compound & symmetry & system & method & remark & result & experimental value \\
\hline
4H-Ag & P63/mmc & (0001) surface, 11.8 Å film & PBE+rVV10L & - & surface energy σ 1.0 J/m2 & Ag (Fm-3m): mean surface energy 1.13 J/m² (solid-vapor) \\
copper(001) surface & Fm$\bar{3}$m & 7.2 Å film & PBE+D3(BJ) & - & work function Φ 4.6 eV & work function 4.59 eV (fcc, single crystal, (001) face) \\
ordered Ge$_{0.5}$Si$_{0.5}$O$_2$ & Cmmm & neutral Ge vacancy (V$_{Ge}$), 24-atom cell, from the pure elements & SCAN & doubtful: it includes the strain energy of another functional's geometry & formation energy E$_f$ 11.6 eV & - \\
Al3 Co4 Fe1 & Im$\bar{3}$m & Mo substitutional on Fe (Mo$_{Fe}$), 1 in 4 & PBE & - & N(E) within ~0.4 eV of E$_F$ 0.482 states/eV per atom; spin polarization around the Fermi energy 30.99 %; total spin moment m$_s$ of the cell 18 Bohr magnetons; highest spin magnetic moment among all atomic sites 2.720 Bohr magnetons & - \\